{"formula": "Ba5Zr2Ti2NbN10", "sg": "P4, #75", "case": "wavelength: 1550, thickness: 10", "xc": "r²SCAN+rVV10", "CIELAB a*": -3, "color coordinate b*": -6, "metric chroma (C*)": 6, "integrated solar absorptance A_sol of an optically flat surface [%]": 76, "visible light transmittance of a film 10 nm thick [%]": 77, "width of the hyperbolic energy window [eV]": 0.38}